formula & case & functional & remark & result \\
\hline
fluorinated m-HfO$_2$(-111) at a coverage of 18.3 F atoms nm⁻² & surface Hf atom (bonded to 3 O and 4 F, and to S of the adsorbate; 2.1 Å below the adsorbate-free surface's top heavy atom) beside intact adsorbed H2S, coverage 0.76 per nm² & r²SCAN+rVV10 & the surface is metastable, as it has a lower form; a bond of the surface opens & length of the shortest hafnium–oxygen bond 1.95 Å; Hf-O bond length (max) 2.27 Å; length of the shortest hafnium–fluorine bond 2.04 Å; Hf-F bond length (max) 2.37 Å; substrate–adsorbate bond distance d(Hf–S) 2.94 Å \\
amorphous mixed oxide of indium, gallium and zinc in the atomic proportions 1:1:2 & Ga atom (bonded to 4 O; 3.51 Å from the defect) at an O vacancy (charge +2; the missing O was bonded to 1 Ga and 3 Zn; nearest metals Zn at 2.1 Å, Zn at 2.3 Å, Ga at 2.9 Å, Zn at 2.9 Å and Zn at 3.4 Å) & LAK on r²SCAN geometries & such values missed their lab check; a learned potential made the glass & ⁷¹Ga C_Q 8.0 MHz \\